[DFT-r2SCAN] orthorhombic HfNb₃CN₂ [Imm2, #44]: density of states N(E) averaged over approximately E_F ± 0.2 eV = 0.422 states/eV per atom
[DFT-HSE06] D0a TiCu₃, uniaxial strain ∥ [010]: -3%: density of states N(E) averaged over approximately E_F ± 0.2 eV = 0.505 states/eV per atom, E(ε) − E(0) = 4.716 meV atom⁻¹, uniaxial tensile stress (negative in compression) = -4.296 GPa
[revTPSS] SrPd2Sb [R-3m]: density of states N(E) averaged over approximately E_F ± 0.2 eV = 0.435 states/eV per atom, mean Fermi speed = 6.078 10⁵ m/s
[DFT-HSE06] L12 Pt₃Cd, in the unit cell of Pt₃Ag: density of states N(E) averaged over approximately E_F ± 0.2 eV = 0.764 states/eV per atom
[DFT-PBEsol] Cu7Al [P-6m2], on the lattice of Zn7Al: density of states N(E) averaged over approximately E_F ± 0.2 eV = 0.312 states/eV per atom
[DFT-PBEsol] tetragonal Sc₂ZrGaN [P4/mmm, #123]: density of states N(E) averaged over approximately E_F ± 0.2 eV = 0.463 states/eV per atom, polycrystalline shear modulus in the Voigt-Reuss-Hill approximation = 91.13 GPa, modulus of elasticity (Hill average) = 222.5 GPa, elastic stiffness c11 = 266.9 GPa, elastic stiffness c12 = 54.03 GPa, elastic stiffness c13 = 63.16 GPa
[TPSS] cubic Pd₃In [Pm3̄m, #221], uniaxial strain ∥ [001]: -1%: density of states N(E) averaged over approximately E_F ± 0.2 eV = 0.814 states/eV per atom, mean Fermi speed = 3.527 10⁵ m/s, E(ε) − E(0) = 0.231 meV atom⁻¹, uniaxial tensile stress (negative in compression) = -0.438 GPa
[optB88-vdW] monoclinic AgIn [P2₁/m, #11]: density of states N(E) averaged over approximately E_F ± 0.2 eV = 0.334 states/eV per atom, mean Fermi speed = 10.22 10⁵ m/s